First-principles data

We ran rev-vdW-DF2 on a (110)-oriented slab of Hf1 Se1 Ti2 (thickness: approx. 10 Å, indexing: ordered cell, substitution: Mo for outermost Ti) and found that its density of states within about 0.2 eV of the Fermi level is 0.866 states/eV per atom. We ran DFT (PBEsol) on the (110) facet of Cu1 Ga2 Pd3 (space group P4/mmm) (film 6.6 angstroms in thickness) (remark: doubtful) and found that its density of states within about 0.2 eV of the Fermi level is 0.262 states/eV per atom. When Al1 C1 Ta2 (space group R3m) is calculated with r2SCAN+D3(BJ)-ATM+SOC, the density of states within about 0.2 eV of the Fermi level is 0.322 states/eV per atom and the mean Fermi velocity is 5.513 10⁵ m/s. We ran v2-sregTM on the (001) facet of Ir2 Si1 Zr1 (space group Cmcm) (film 3.4 angstroms in thickness) and found that its density of states within about 0.2 eV of the Fermi level is 1.516 states/eV per atom. When the (110) facet of Ag1 Hf1 Zr1 (space group I4mm) (film 11.3 angstroms in thickness) is calculated with hybrid DFT (HSE06), the density of states within about 0.2 eV of the Fermi level is 0.875 states/eV per atom. When a (010)-oriented slab of C6 Hf5 Ta1 (~15 Å thick ({110} of the parent cubic lattice)) is calculated with DFT (PBEsol), the density of states within about 0.2 eV of the Fermi level is 0.287 states/eV per atom. When the (110) surface of Nb2W2Mo (space group Fmm2) (9.1 Å film) is calculated with AM05, the density of states within about 0.2 eV of the Fermi level is 0.826 states/eV per atom. When a (100)-oriented slab of Ag4 Al3 (approximately 11 Å thick, {211} in cubic notation, with copper replacing the outermost silver) is calculated with N12, the density of states within about 0.2 eV of the Fermi level is 0.350 states/eV per atom. When a (10-10) film of La3RuIn (about 13 Å thick (on the ordered crystal's own axes), with Y for the outermost La) is calculated with DFT (r2SCAN), the density of states within about 0.2 eV of the Fermi level is 0.727 states/eV per atom. When the (100) surface of Nb2In5 (space group P4/mbm) (10.0 Å film) is calculated with hybrid DFT (HSE06), the density of states within about 0.2 eV of the Fermi level is 0.640 states/eV per atom. We ran DFT (LDA) on Co1 Mo2 Ni2 Si4 (space group P-3m1) and found that its density of states within about 0.2 eV of the Fermi level is 0.980 states/eV per atom. When the (10-10) facet of B6 Cr1 Hf2 (space group P6/mmm) (film 4.6 angstroms in thickness) is calculated with DFT (r2SCAN), the density of states within about 0.2 eV of the Fermi level is 0.399 states/eV per atom, the spin polarisation near the Fermi level is 12.33 % and the largest spin moment on one atom is 1.990 μB. We ran hybrid DFT (HSE06) on the (100) facet of Al1 La1 Zn1 (space group Pnma) (film 11.5 angstroms in thickness) and found that its density of states within about 0.2 eV of the Fermi level is 0.493 states/eV per atom. When a 2D form of Ni1 Se1 (space group R-3m) (thickness of 3 layers) is calculated with rVV10, the density of states within about 0.2 eV of the Fermi level is 0.852 states/eV per atom. When the (100) facet of Al5 Ni2 Ta1 (space group I4/mmm) (film 3.9 angstroms in thickness) is calculated with hybrid DFT (HSE06), the density of states within about 0.2 eV of the Fermi level is 0.287 states/eV per atom. When the (010) surface of HfTi2N2 (space group Immm) (8.2 Å film) is calculated with HSE12s+SOC, the density of states within about 0.2 eV of the Fermi level is 0.384 states/eV per atom. We ran DFT (r2SCAN) on the (010) facet of C3 Mo1 Ta1 Ti1 (space group C2/m) (film 9.3 angstroms in thickness) and found that its density of states within about 0.2 eV of the Fermi level is 0.459 states/eV per atom. We ran hybrid DFT (HSE06) on the (111) facet of L12 MgPt<sub>3</sub> (film 9.0 angstroms in thickness) (remark: doubtful) and found that its density of states within about 0.2 eV of the Fermi level is 0.584 states/eV per atom. We ran DFT (LDA) on the (010) surface of NiCuAl (space group Cmcm) (17.6 Å film) and found that its density of states within about 0.2 eV of the Fermi level is 0.422 states/eV per atom. When FeRh4 (space group I4/mmm) is calculated with BEEF-vdW (remark: not the ground state), the density of states within about 0.2 eV of the Fermi level is 1.387 states/eV per atom, the spin polarisation near the Fermi level is 0.71 % and the largest spin moment on one atom is 2.738 μB. When the (10-11) facet of hcp Al (space group P6<sub>3</sub>/mmc) (film 19.6 angstroms in thickness) is calculated with r2SCAN+D3(BJ)-ATM, the density of states within about 0.2 eV of the Fermi level is 0.374 states/eV per atom. We ran r2SCAN+SOC on La1 Pd6 Te2 (space group I4mm) and found that its density of states within about 0.2 eV of the Fermi level is 0.460 states/eV per atom. When the (100) facet of Al1 Zn7 (space group I4/mmm) (film 5.8 angstroms in thickness) is calculated with DFT (r2SCAN) (remark: doubtful), the density of states within about 0.2 eV of the Fermi level is 0.335 states/eV per atom. We ran DFT (PBEsol) on the (110) facet of Ga1 Mo1 O4 (space group I4<sub>1</sub>md) (film 6.9 angstroms in thickness) and found that its density of states within about 0.2 eV of the Fermi level is 0.300 states/eV per atom, its spin polarisation near the Fermi level is -2.60 % and its largest spin moment on one atom is 0.759 μB.